| crystal | case | theory | remark | result |
|---|---|---|---|---|
| aqueous cleavage of the Si-O bond of SiF3-OAl(OH)3⁻ (a cluster model of a silicate of Al) by water | 3 further explicit waters, in pure water, associative path | PBE0-D3(BJ)/SMD//B3LYP-D4 | this method missed its lab check; in ωB97M-V/SMD it lies below a neighboring minimum, so is no barrier from that side; includes the metal's uptake of water; the metal may hold too few waters; forms with a further bridge, which can be much lower, were left out | ΔG‡ of TS5 measured from the separated reactants (H-transfer step, 25 °C) 29.9 kJ mol⁻¹ |
| the aqueous cleavage of the Si-O bond of SiF3-OSi(OH)3 (a cluster model of SiO2) by H3PO4 | 4 further explicit waters, etchant at 1 mol/L, associative path | LC-ωPBE-D3(BJ)/SMD//B3LYP-D4 | this method missed its lab check; the vibrations don't confirm a saddle | free energy of TS5 (Si-O bond breaking) at 25 °C with respect to the separated reactants 38.7 kJ mol⁻¹ |